Computed values

wurtzite MgTe (space group #186), (0001) biaxial strain, ε = +2.4% by PBE0@PBE → calculated band-gap energy 3.66 eV [expt.: unstrained MgTe (β, wurtzite, P63mc): band gap 3.49 eV (direct)]
Ge$_3$Si$_5$ (space group #38), (100) biaxial strain, ε = -1% by GGA-PBE → electron effective mass 0.32 m₀